Computed values

At the PET-OMat-S (machine-learned potential) level, CdSe in Fm-3m shows a relative energy vs. the wurtzite polymorph of 142.4 meV/atom.